{"compound": "ScGeO (100) surface", "space_group": "P4/nmm, #129", "system": "3.7 Å film", "method": "DFT (PBEsol)", "remark": "doubtful", "DOS within ~0.2 eV of EF [states/eV per atom]": 0.488}
{"compound": "Ag2YbSi2", "space_group": "I4/mmm, #139", "method": "HISS", "DOS within ~0.2 eV of EF [states/eV per atom]": 0.230}
{"compound": "TaTi3 (100) surface", "space_group": "Imm2, #44", "system": "7.0 Å film", "method": "DFT (r2SCAN)", "DOS within ~0.2 eV of EF [states/eV per atom]": 1.286}
{"compound": "ScHfAu4", "space_group": "P4/mmm", "system": "(110) surface, 9.9 Å film", "method": "mBEEF", "remark": "doubtful: the k-mesh, or the interpolation on it, may be too coarse", "DOS within ~0.2 eV of EF [states/eV per atom]": 0.549}
{"compound": "Zn5Pd (110) surface", "space_group": "Amm2, #38", "system": "4.6 Å film", "method": "rev-vdW-DF2", "remark": "doubtful", "DOS within ~0.2 eV of EF [states/eV per atom]": 0.364}
{"compound": "Ru2LaB2", "system": "(010) thin film, about 9 Å thick", "method": "BEEF-vdW", "DOS within ~0.2 eV of EF [states/eV per atom]": 0.595}
{"compound": "VMoWSe6", "space_group": "Cm, #8", "system": "isolated sheet, 2 layers", "method": "BEEF-vdW", "DOS within ~0.2 eV of EF [states/eV per atom]": 0.224, "spin polarization around the Fermi energy [%]": -44.43, "maximum spin magnetic moment on a single atom [μ_B]": 0.699}
{"compound": "SnSi3C", "space_group": "R3m", "method": "hybrid DFT (HSE06)", "DOS within ~0.2 eV of EF [states/eV per atom]": 0.097}